* CrMo2Ir6Zn3 (Cmmm, No. 65): LAK (remark: doubtful: it includes the strain energy of another functional's geometry) excess enthalpy over a mechanical mixture of P4/mmm MoIr2Zn and P4/mmm CrIr2Zn 2.973 meV per atom